{"formula": "Fe3C-type Pt3Si", "case": "point defect Zn_{Pt} (site 2 of 2), on 1 of 24 sublattice sites", "xc": "DFT-PBEsol", "substitution energy [eV]": 0.40}
{"formula": "CoPtNiAl3", "sg": "P4/mmm", "case": "point defect Li_{Ni}, on 1 of 8 sublattice sites", "xc": "DFT-r2SCAN", "substitution energy [eV]": 1.00}
{"formula": "Sr3Ti2RuO9", "sg": "P-3m1", "case": "point defect Rb_{Sr} (site 2 of 2), on 1 of 6 sublattice sites", "xc": "r2SCAN+rVV10", "substitution energy [eV]": 3.73}
{"formula": "MgLa2PtO6", "sg": "P2_1/c", "case": "point defect Ca_{Mg}, on 1 of 4 sublattice sites", "xc": "r2SCAN+D3(BJ)", "substitution energy [eV]": 0.23}
{"formula": "chalcopyrite ZnSnAs2", "case": "point defect W_{Zn}, on 1 of 8 sublattice sites", "xc": "DFT-r2SCAN", "substitution energy [eV]": 3.20}
{"formula": "TaW3S4Se4", "sg": "Cm", "case": "point defect Sb_{Se} (site 4 of 4), on 1 of 8 sublattice sites", "xc": "optB86b-vdW", "remark": "doubtful: it includes the strain energy of another functional's geometry", "substitution energy [eV]": 1.92}
{"formula": "SnGeSi4", "sg": "P3m1", "case": "point defect Mg_{Sn} (next to 1 Ge and 3 Si), on 1 of 6 sublattice sites", "xc": "DFT-r2SCAN", "substitution energy [eV]": 1.10}
{"formula": "HfNiAl", "sg": "P-62m", "case": "Fe substituting for Ni (6-fold site), 1 in 9", "xc": "DFT-HSE06", "remark": "doubtful: it includes the strain energy of another functional's geometry", "substitution energy [eV]": 2.61}